Simulation summary

crystal	symmetry	system	functional	remark	result
wurtzite AlN	#186	Ru_Al defect, charge -1, spin 1, about C3v symmetry, nucleus: Al with 4 N at 1.82 to 1.90 Å, 3.15 Å from the atom with the most spin, mean of 6 alike	DD-PBE0 on HSE06 geometries	the ground state is unsure; the isotropic part lacks core polarization	²⁷Al Fermi contact coupling A_iso 5.87 MHz; b(²⁷Al) = (A_∥ − A_iso)/2 -0.60 MHz
Ge-doped anatase TiO2 (I41/amd) with 6.25% of the Ti sites substituted (1.8×10²¹ cm⁻³)	-	periodic array of neutral dopants, at the undoped r2SCAN lattice, no spin-orbit coupling	TASK on r2SCAN geometries	not checked against measurements	energy shift of the top of the valence band on doping, with the cores of the host atoms lined up 0.021 eV; Bloch spectral weight of the VB edge 99 %; projection of the VBM state onto Ge 0.0 %; CBM shift upon doping, with host-core alignment 0.070 eV; spectral weight P_Km(k) of the conduction band edge state 89 %; Ge character at the bottom of the conduction band 0.0 %
bixbyite In2O3	#206	N_i defect, charge +2, spin 1/2, about C1 symmetry, nucleus: In with 5 O at 2.08 to 2.20 Å, 3.49 Å from the atom with the most spin	HSE	the isotropic part lacks core polarization	Fermi contact hyperfine parameter a of ¹¹⁵In 8.91 MHz; ¹¹⁵In dipolar hyperfine coupling T (A∥ = A_iso + 2T) 1.60 MHz
rhombohedral LaAlO3	R-3c	interstitial Au	G0W0@r2SCAN + r2SCAN relaxation energies	a lower state may be missing; the guest may have taken a host atom's site; not converged with the cell's size; spin-orbit coupling matters here, and is left out; less sure for a partly filled d or f shell; r2SCAN misplaces the host's 4f levels; the host's gap may be too narrow; not checked against measurements	(1+/1-) CTL above the VBM 4.05 eV
amorphous gallium-zinc oxide (2:1 Ga:Zn)	-	O atom (bonded to 2 Ga and 1 Zn; 2.87 Å from the defect) at interstitial H (charge +1; as a hydroxyl; nearest metals Ga at 2.3 Å, Zn at 2.6 Å, Zn at 2.6 Å, Ga at 3.1 Å and Zn at 3.1 Å)	r²SCAN	not checked against measurements; a learned potential made the glass; without the cell's charged background, about 0.2 eV higher per unit of positive charge; with the core hole its sign may differ	initial-state O 1s binding energy relative to the average for oxygen in the defect-free film -0.15 eV; O 1s BE shift (initial state only, same atom, defective minus pristine) 0.07 eV
H adsorbed on clean GaAs(110), coverage 4.4 nm⁻²	-	reaction 1/2 H2(g) → H(surface), 1.35 nm² cell	RPBE//r2SCAN+rVV10	r2SCAN+rVV10 missed its lab check on metals	ΔE_r averaged over coverage from 0 to this value 0.03 eV; avg. reaction energy, initial coverage 3.0 nm⁻², final coverage as stated -0.03 eV
added Ga atom in a-Y2O3	-	mean over cells' lowest sites	HSE06 on r2SCAN geometries	not checked against measurements; a learned potential made the glass; a charge between them is left out, as it didn't stay on the guest	(3+/1+) CTL above the VBM 3.48 eV
monoclinic HfO2	P21/c	S on O's site next to a vacancy of Hf, charge -1, spin 1/2, on the O site with 3 Hf at a mean 2.08 Å, about C1 symmetry, nucleus: O with 2 Hf at 1.96 to 1.98 Å, 2.37 Å from the atom with the most spin	HSE	this charge is never the stable one	¹⁷O isotropic hyperfine coupling constant -77.7 MHz; ¹⁷O anisotropic HFCC A_aniso (A∥ = A_iso + 2A_aniso) -30.0 MHz; electric quadrupole interaction constant eQV_zz/h of O-17 -1.93 MHz; η_Q 0.35; integrated spin magnetization in the atom's Voronoi volume 0.184 electrons; spin-up minus spin-down s occupation in the atom's PAW sphere 0.010 electrons
diamond-cubic Ge	#227	Mn_Ge defect, neutral, 3 unpaired electrons	r²SCAN	-	on-site IFC of Mn (softest axis) 8.3 eV/Å²; middle eigenvalue of the on-site force-constant matrix of Mn 8.3 eV/Å²; on-site IFC of Mn (stiffest axis) 10.4 eV/Å²
Nb2N	P-31m	interstitial F, another low site, F next to 6 Nb and 2 N, 2.17 Å from the nearest ideal Nb site	r²SCAN	-	energy quantum of the softest of the three localised fluorine vibrations with the host held fixed 26 meV; energy quantum of the second-highest of the three localised fluorine vibrations with the host held fixed 26 meV; vibrational quantum hν of F in a rigid host (stiffest of three modes) 45 meV
4H-polytype SiC(0001) with every topmost Si atom bearing one OH	-	ordered monolayer of the aminosilane C14H16F17NSi (O-H* + R-SiMe2(NMe2) → O-SiMe2R* + HNMe2, R = 1H,1H,2H,2H-perfluorodecyl), 3.05 molecules per nm², 1 per cell	BEEF-vdW on rev-vdW-DF2 geometries	not checked against measurements; on the hexagonally stacked one of this polytype's two terraces; the reference surface relaxed to a lower form	ΔE_rxn per molecule (vs uncoated surface + gas, negative if favourable) -0.66 eV
amorphous indium gallium zinc oxide with an atomic ratio of In:Ga:Zn = 2:3:1	-	O atom (bonded to 1 In and 3 Ga; 3.83 Å from the defect) at interstitial H (charge -1; as H on metal; nearest metals Ga at 1.5 Å, Ga at 2.5 Å, Ga at 2.7 Å, In at 2.9 Å and In at 3.2 Å)	r²SCAN	not checked against measurements; a learned potential made the glass; usually not the lowest form at this charge; without the cell's charged background, about 0.2 eV higher per unit of positive charge; with the core hole its sign may differ	initial-state O 1s binding energy relative to the average for oxygen in the defect-free film 0.41 eV; O 1s BE shift (initial state only, same atom, defective minus pristine) -0.04 eV